Simulation summary

- MnTiSb2 (P-3m1), on the lattice of MnHfSb2: DFT-r2SCAN net magnetization 1.17 μ_B/atom
- In5FeY (P4/mmm, No. 123): DFT-HSE06 net magnetization 0.00 μ_B/atom
- Al2CoFe4 (R-3m, No. 166): DFT-r2SCAN net magnetization 1.42 μ_B/atom
- Al3Mn4Hf2 (P-3m1, No. 164): vdW-DF-C09 net magnetization 0.32 μ_B/atom
- Fe3CrTe4 (P-43m, No. 215), under biaxial strain of -3% in the (001) plane: v2-sregTM (remark: doubtful: the cells may be in different spin or electronic states, so their differences needn't come from the stated change) net magnetization 1.03 μ_B/atom
- CoCu2 (I4/mmm): DFT-r2SCAN net magnetization 0.58 μ_B/atom
- MnCuPO5 (P-1, No. 2): DFT-r2SCAN net magnetization 0.12 μ_B/atom
- MnNiSrGe2 (I-4m2, No. 119), under biaxial strain of -1% in the (110) plane: GAM net magnetization 0.70 μ_B/atom
- NiSr2TeO6 (I4/m, No. 87): r²SCAN+rVV10 (remark: not the ground state) net magnetization 0.20 μ_B/atom
- Co3Pt2 (P-3m1): rSCAN net magnetization 1.15 μ_B/atom
- Fe2TiGe (Fm-3m, No. 225), fixed HfFe2Ge cell: mBJ (remark: doubtful) net magnetization 0.60 μ_B/atom
- Ni3Pd2PtMnFe (Pm, No. 6), at p = 3 GPa: DFT-HSE06 (remark: doubtful: the cell isn't fully relaxed) net magnetization 1.39 μ_B/atom
- Ir2MnGa (P4/mmm, No. 123), parallel spins: DFT-PBEsol net magnetization 1.00 μ_B/atom
- NbTi2Te4 (C2/m, No. 12): TM net magnetization 0.13 μ_B/atom
- MnCoIn (I4mm): PBEsol+SOC net magnetization 1.63 μ_B/atom
- ZrVI6 (P-31m): r²SCAN+D3(BJ) net magnetization 0.38 μ_B/atom
- VNbTi2O8 (P2/m, No. 10), under biaxial strain of +1% in the (001) plane: DFT-HSE06 net magnetization 0.17 μ_B/atom
- MoFe4Au (F-43m), +1% biaxial strain in the (001) plane: TM (remark: doubtful) net magnetization 1.10 μ_B/atom
- GaAlCo4Nb2 (P4/mmm, No. 123), 100% unlike-species pairs, P4/mmm ordering: OFR2 net magnetization 0.50 μ_B/atom
- CrCsSO6 (P312, No. 149): LAK net magnetization 0.11 μ_B/atom
- RbCrSe2 (R-3m), spins 90° spiral: PBEsol+U net magnetization 0.00 μ_B/atom
- Ni4MnPtFe2 (P4/mmm, No. 123): DFT-r2SCAN net magnetization 1.68 μ_B/atom
- NiC2N2SeS (Cm, No. 8), parallel spins: DFT (LDA) net magnetization 0.29 μ_B/atom
- Ni2IrV2Si4 (P3m1, No. 156), uniaxially strained by +2% along [0001]: AM05+SOC net magnetization 0.16 μ_B/atom
- MnRu2As (P4/mmm), spins 120° spiral: HISS net magnetization 0.00 μ_B/atom
- MnGeTe3 (R-3), spins alternating (10-10) planes: rev-vdW-DF2 net magnetization 0.00 μ_B/atom
- FePt6Zn (P4/mmm): DFT (LDA) net magnetization 0.50 μ_B/atom
- Ru3CrLa2P4 (P-4m2, No. 115): optB88-vdW net magnetization 0.27 μ_B/atom
- CrLa2MgO6 (R-3, No. 148), under biaxial strain of -0.8% in the (0001) plane: WC net magnetization 0.20 μ_B/atom
- IrCa3O6 (Fm-3m, No. 225): DFT-PBEsol net magnetization 0.13 μ_B/atom
- MnTiHfPb3O9 (P3m1, No. 156): DFT-PBEsol net magnetization 0.20 μ_B/atom
- FeSc3Se6 (R-3, No. 148): DFT-r2SCAN net magnetization 0.50 μ_B/atom